Simulation summary

PBEsol run on (1 1 0)-oriented AlCu surface in #123, film 14.0 angstroms in thickness finished: average distance from each atom to its closest neighbor = 2.557 Å, film thickness measured between the outermost atomic centers = 12.31 Å, minimum nearest-neighbour distance = 2.506 Å
vdW-DF2 run on ZrVS2Se2 in Pm finished: calculated band gap = 0.00 eV
PBEsol run on Cu3Se2 in P-421m, (100) surface, 6.2 Å film finished: surface energy γ = 1.15 J/m2
PET-OMAD-S (machine-learned potential) run on (1 1 0)-oriented Ti2AuCu surface in #99, film 9.0 angstroms in thickness finished: surface energy γ = 1.77 J/m2
PBE run on InGa2Al3P6 in #8 finished: average distance from Ga to its 4 nearest neighbors = 2.382 Å, average distance from In to its 4 nearest neighbors = 2.545 Å
r2SCAN run on LaPd2Ge2 in I4/mmm finished: a = 4.385 Å, unit cell dimension c = 10.12 Å; vs expt.: a = 4.338, c = 10.063 Å (CeAl2Ga2 type)
PBE run on (1 0 0)-oriented MnFePdNi surface in #40, film 4.3 angstroms in thickness finished: surface energy γ = 1.54 J/m2
HSE06 run on GeHfO4 in #216, indium dopant on a hafnium site, site fraction 1/4 finished: calculated widest band gap in the vicinity of the Fermi level = 4.779 eV, calculated energy gap between occupied and unoccupied states = 0.380 eV, net magnetic moment of the simulation cell (spin only) = 1 μ_B, maximum local spin moment = 0.284 μ_B